DFT results

Pt4SiGe3 (Cm) was studied in PET-OMAD-S (machine-learned potential), where its lowest zone-center optical phonon frequency (negative if imaginary) equals 64.87 cm^-1.

trigonal ordered In0.125Ga0.875Se0.75S0.25 (P3m1) was studied in MACE-MPA-0+D3(BJ) (machine-learned potential), where its lowest zone-center optical phonon frequency (negative if imaginary) equals 11.23 cm^-1.

Within r²SCAN, rhombohedral CaLa2Ir (R3m) (at 6 GPa) is found to have a lowest zone-center optical phonon frequency (negative if imaginary) of 68.71 cm^-1.

TaAg2Cu3 (P4mm) was studied in r²SCAN, where its lowest zone-center optical phonon frequency (negative if imaginary) equals 72.67 cm^-1.

Within MACE-MPA-0 (machine-learned potential), trigonal Hg3SSe2 (P3m1) (on the lattice of Cd3SSe2) is found to have a lowest zone-center optical phonon frequency (negative if imaginary) of 14.18 cm^-1.

Within SevenNet-l3i5 (machine-learned potential), D022 VPd3 (+4.5% shear strain between [100] and [001]) is found to have a lowest zone-center optical phonon frequency (negative if imaginary) of 105.8 cm^-1.

Within PET-MAD-S 1.6 (machine-learned potential), RaPbSO6 (P312) is found to have a lowest zone-center optical phonon frequency (negative if imaginary) of 58.79 cm^-1.

BaAl2O4 (P6322) was studied in r²SCAN, where its lowest zone-center optical phonon frequency (negative if imaginary) equals 61.12 cm^-1.

Within r²SCAN, GaAl2BP4 (R3m) (+2.4% biaxial strain in the (0001) plane) is found to have a lowest zone-center optical phonon frequency (negative if imaginary) of 80.97 cm^-1.

Within GGA-PBEsol, BaSeI (Immm) is found to have a lowest zone-center optical phonon frequency (negative if imaginary) of 37.08 cm^-1, an orientationally averaged electronic relative permittivity εr,∞ of 4.363, a Tr(κL)/3 at 300 K of 1.363 W/m-K, a directionally averaged lattice thermal conductivity at 300 K without isotope scattering of 1.365 W/m-K and an orientationally averaged refractive index in the long-wavelength limit of 2.089.

tetragonal Fe2Co (I4/mmm) (at 12 GPa) was studied in MACE-MPA-0 (machine-learned potential), where its lowest zone-center optical phonon frequency (negative if imaginary) equals 215.9 cm^-1.

tetragonal ThSiSe (I4/mmm) (+4.5% shear strain between [110] and [001]) was studied in GGA-PBEsol, where its lowest zone-center optical phonon frequency (negative if imaginary) equals -151.7 cm^-1.